Compound & Space group & System & measured & Functional & Result \\
\hline
calcium metavanadate (CaV$_2$O$_6$) & C2/m & -1% axial strain in the [001] direction & - & DFT-PBEsol & longest O–neighbour distance in the first coordination sphere 1.985 angstrom \\
MgGeSi$_2$P$_4$ & I-4 & - & - & PET-OMat-S (machine-learned potential) & mean atomic volume 21.0 Å3/atom \\
Zr3HfO8 & Amm2 & - & - & DFT-PBEsol & theoretical band gap E$_g$ 4.08 eV \\
InGaSe2 & P-6m2 & -1.6% biaxial strain in the (0001) plane & - & r2SCAN+D3(BJ) & mean atomic volume 26.4 Å3/atom \\
cubic perovskite SrNbO3 & Pm-3m & +1.6% uniaxial strain along [111] & - & PET-OMAD-S (machine-learned potential) & E$_{strained}$ − E$_{unstrained}$ 1.477 meV atom⁻¹; σ (uniaxial, tension positive) 2.256 GPa \\
Ga$_5$AlN$_6$ & P3m1 & - & - & DFT-PBE & m$_e$* 0.17 m_e \\
Ba$_2$ZrTiO$_6$ & P4/mmm & -2% axial strain in the [110] direction & - & MACE-MPA-0 (machine-learned potential) & mean atomic volume 14.2 Å3/atom \\
cubic barium titanium oxide & Pm-3m & (001)-plane biaxial strain: +2% & unstrained BaTiO3 (Pm-3m): band gap 3.41 eV (thermal gap from high-temperature equilibrium conductivity (above 600 C), conductivity minimum vs PO2) & DFT-PBE & theoretical band gap E$_g$ 1.65 eV \\